First-principles data

A neutral Mg-on-Ag antisite in Ca3Mg2Ag [P4/mmm] (24-atom cell) was studied in hybrid DFT (HSE06), where its near-Fermi-level density of states (DOS, window half-width ≈ 0.4 eV) equals 0.663 states/eV per atom.

Neutral antisite indium on the palladium sublattice (InPd) (next to 4 In and 8 Pd) in Pd5AuIn2 [I4/mmm] (supercell of 32 atoms) was studied in vdW-DF2 (remark: doubtful), where its near-Fermi-level density of states (DOS, window half-width ≈ 0.4 eV) equals 0.263 states/eV per atom.